DFT results

orthorhombic Al2CoHf (space group Cmcm), (001) surface, 9.9 Å thick / LDA / density of electronic states g(E) within roughly 0.2 eV on either side of the Fermi level: 0.526 states/eV per atom
MoPtNi2 (space group I4/mmm), (100) surface, 3.7 Å film / PBEsol / density of electronic states g(E) within roughly 0.2 eV on either side of the Fermi level: 1.586 states/eV per atom
tetragonal CaCu4Zn4 (space group I4/m), (101) surface, 7.6 Å thick / PBEsol (remark: doubtful) / density of electronic states g(E) within roughly 0.2 eV on either side of the Fermi level: 0.437 states/eV per atom
monoclinic Mo8NbW2 (space group C2/m), (100) surface, 11.2 Å thick / vdW-DF2 / density of electronic states g(E) within roughly 0.2 eV on either side of the Fermi level: 0.829 states/eV per atom